DFT results

vdW-DF-C09 run on Ge3N2 (space group R3m) finished: N(E) within ~0.2 eV of E_F = 0.242 states/eV per atom
LDA run on platinum palladium silicide (PtPdSi) (space group Pm), biaxially strained by +2.25% in the (001) plane finished: N(E) within ~0.2 eV of E_F = 0.213 states/eV per atom
TPSS run on L10 NiFe (space group P4/mmm) finished: N(E) within ~0.2 eV of E_F = 0.610 states/eV per atom, mean carrier speed at the Fermi energy = 4.871 10⁵ m/s, near-E_F spin polarization = -36.48 %, maximum atom-resolved spin moment = 2.584 μB [experimental value: Fe0.5Ni0.5 (alloy, Fm-3m): ordered moment = 2.6 μB (for Fe, neutron diffraction and magnetometry)]
GGA-PBEsol run on PdZnPb8 (space group C222) (remark: doubtful: the k-mesh, or the interpolation on it, may be too coarse) finished: N(E) within ~0.2 eV of E_F = 0.520 states/eV per atom
r²SCAN run on hafnium molybdenum nitride (HfMo3N4) (space group P2/m), +2.25% [001]/[010] shear strain finished: N(E) within ~0.2 eV of E_F = 0.425 states/eV per atom, E_strained − E_unstrained = 3.990 meV/atom, shear stress σ_s = 5.425 GPa
LDA run on CuAlPBr, 2D slab (remark: doubtful) finished: N(E) within ~0.2 eV of E_F = 0.587 states/eV per atom
MS2 run on ZrReSe4, sheet finished: N(E) within ~0.2 eV of E_F = 0.320 states/eV per atom
r²SCAN run on copper cadmium tin oxide (Cu2CdSnO4) (space group P-3m1), biaxially strained by -0.8% in the (11-20) plane (remark: doubtful: the average over energy may be far from the value at the Fermi level itself, and can even change the other way) finished: N(E) within ~0.2 eV of E_F = 0.541 states/eV per atom